DFT results

r²SCAN+rVV10 run on Ba3Sb2B4Se10 (No. 5) finished: magnetization M = 0.0 Bohr magnetons per atom
r2SCAN run on HfRhSi (Pnma) finished: mass density = 10.97 g/cm³, ΔE vs. competing phases = -60 meV atom⁻¹, atomisation energy per atom = 6.61 eV/atom, total density of states (TDOS) at EF = 0.64 per eV per atom